Al4 Ba2 Si3 Zn1 (P4̄m2)
functional: DFT-r2SCAN
(ρλ)_max (worst transport axis): 181 ×10⁻¹⁶ Ω m²